Compound  Symmetry  Case  Functional  Remark  Result
reaction RhCp(CO)2* → RhCp(CO)* + CO* on Rh(211) precovered with 7.9 NH per nm²  -  1.78 nm² of surface per periodic cell  harmonic transition-state theory on rev-vdW-DF2  this method missed its lab check on clean surfaces' barriers; the barrier may be too high, as the path starts above the reactants' lowest state; may be too fast, as any rise to the separated fragments isn't counted  log10 of the reactive sticking coefficient at 300 °C, neglecting site blocking by the layer 0.0
gas-phase reaction SiHBr3 + H2 → SiH2Br2 + HBr  -  -  PW6B95-D3(BJ)//ωB97X-D3(BJ)  -  298 K reaction enthalpy 76.1 kJ mol⁻¹
N_ad on free-standing ML GaSe  -  -  rev-vdW-DF2  the same atoms are lower as another defect; not checked against measurements  binding energy of the free neutral atom to the sheet (positive if bound) 1.70 eV
amorphous In-Ga mixed oxide with a molar In-to-Ga ratio of 2:1  -  O atom (bonded to 4 In at 2.13 to 2.26 Å), quenched structure 5, no defects  HSE06 on r2SCAN geometries  such values missed their lab check; a learned potential made the glass  C_Q(¹⁷O) 2.11 MHz
HfAl3  I4/mmm  self-supporting film (orientation (001), thickness 1.99 nm), D022-ordered, 9-monolayer slab, Al termination at both surfaces, T = 300 K, current parallel to [010]  RPBE on rescaled r2SCAN geometries  not checked against measurements  ballistic conductance per unit width G/W 11.7 G₀/nm; conductance per unit cross-section in the ballistic limit 0.449 ×10¹⁵ S/m²; conductance per unit cross section relative to bulk in the ballistic limit 0.881; (σ/τ)/(σ/τ)_bulk at equal constant τ 0.668
α-cristobalite SiO2(101) surface with 4.9 single silanol groups per nm²  -  band of the O-H stretch of OH bonded to Mg and Si (one mode per cell) at the reacting site after the step O-SiMe3* + MgCp2 → O-Mg(C5H5)* + Si(C5H5)Me3 (earlier: SiMe3(NMe2) binds at O-H and loses NMe2 as HNMe2), cell covering 1.6 square nanometres  r2SCAN+rVV10  the product may have lower forms  mean bond distance of the stretching bonds 0.966 Å; Cartesian force constant of the bonded pair projected onto the bond axis 47.8 eV/Å²
wurtzite GaN  P63mc  Mn on Ga's site next to a vacancy of N, in its lowest form at each charge  r2SCAN meta-GGA  not checked against measurements  relaxation volume (charge state +1, electron reservoir at the VBM) -1.1 Å3; defect relaxation volume in charge state +1 at E_F = E_CBM 4.7 Å3; ∂E^f/∂ε_biax, (001) plane, tensile ε > 0, q = +1, E_F = VBM -79 meV/%; strain derivative of the defect formation energy for uniaxial stress along [100] (tensile strain positive), charge state +1, E_F at the VBM, minimum over defect orientations -35 meV/%; formation energy change per unit tensile strain under [100] uniaxial stress, highest value over orientations, q = +1, E_F at the valence band maximum -23 meV/%
amorphous mixed oxide of indium, gallium and zinc in the atomic proportions 1:3:2  -  In atom (neighbours O at 2.10, 2.11, 2.11, 2.15 and 2.21 Å; nearest metal Ga at 3.04 Å; 4.73 Å from the defect) at an O vacancy holding one H (charge 0; as H on metal; the missing O was bonded to 1 In and 2 Ga; nearest metals Ga at 1.7 Å, In at 2.2 Å, Ga at 2.8 Å, Ga at 2.8 Å and Ga at 3.3 Å)  r2SCAN meta-GGA  a learned potential made the glass; this form is never the stable one in HSE06  s-projected atomic spin population (PAW sphere) 0.002 electrons; p-electron spin moment of the atom within its PAW sphere 0.000 electrons; d contribution to the atomic spin moment inside the PAW sphere 0.000 electrons